Computed values

crystal	space group	functional	calculated energy band gap [eV]
trigonal NaIn4Bi3	P-3m1	r2SCAN+rVV10	0.00